DFT results

Formula  System  Theory  Remark  Spin-state splitting E_triplet − E_quintet (no ZPE) [eV]
gaseous MnCp(CO)(OH2)  name: aqua(carbonyl)(cyclopentadienyl)manganese  B2GP-PLYP-D3(BJ)//ωB97X-D3(BJ)  a ground state's spin is unsure; spin-contaminated  0.18